Computed values

HgZn2SbI3 (space group Pmm2); r²SCAN+rVV10; ρ: 5.59 g/cm3; E_hull (compound itself excluded from the hull): 90 meV atom⁻¹; cohesive energy per atom: 1.96 eV per atom